Calculated properties

AgBaCuS₄Si (#82) was studied in HSE06, where its net magnetic moment μ equals 0.00 μ_B/atom.